Calculated properties

We ran DD-PBE0 on HSE06 geometries on substitutional Pd on the Hf site in monoclinic hafnia (#14) (charge -1, spin 1/2, about C1 symmetry, nucleus: Hf with 7 O at 1.99 to 2.30 Å, 3.92 Å from the atom with the most spin) and found that its integrated spin magnetization in the atom's Voronoi volume is 0.008 electrons. We ran HSE06 hybrid DFT on substitutional Mg on the Si site in 3C-silicon carbide (#216) (3C polytype, charge 0, spin 1, about C3v symmetry, nucleus: Si with 4 C at 1.89 Å, 3.43 Å from the atom with the most spin, mean of 3 alike) and found that its integrated spin magnetization in the atom's Voronoi volume is -0.001 electrons, its N$_{p}$↑ − N$_{p}$↓ in the atom's PAW sphere is -0.001 electrons and its d-orbital spin population in the atom's PAW sphere is 0.001 electrons.